Computed values

Crystal & Case & Functional & Valence band maximum below the vacuum level [eV] & experiment \\
\hline
α-SnO & two-dimensional (2D) nanosheet, 4 layers & PBE+D3(BJ) & 4.2 & SnO (P4/nmm): ionisation energy = 4.65 eV (film, p-type, measured in air, photoelectron spectroscopy in air) \\